{"compound": "zinc-blende boron phosphide", "system": "La(B) defect, charge q = 0, with off-site relaxation of La", "method": "r²SCAN", "d(La–P) for the 3 closest P neighboring La or its starting site [Å]": 2.56, "d(La–B) for the 2 closest B neighboring La or its starting site [Å]": 2.74, "La–P distance (4th nearest P among the neighbors of La and of its original site) [Å]": 2.77}
{"compound": "GaP (gallium(III) phosphide)", "system": "La(Ga) defect, charge-neutral", "method": "GGA-PBEsol", "remark": "from a small supercell, whose images affect the defect strongly", "La-P bond length (4 nearest P atoms) [Å]": 2.73}